Within MACE-MPA-0 (machine-learned potential), CrWMn2O8 (space group #12) (SL with (m, n) = (2, 2)) is found to have a K_0 of 44 GPa.
AgAu (space group Pbcm) (2 + 2 superlattice) was studied in r2SCAN meta-GGA, where its mean separation ⟨d⟩ between gold and its 12 closest neighbors equals 2.913 Å.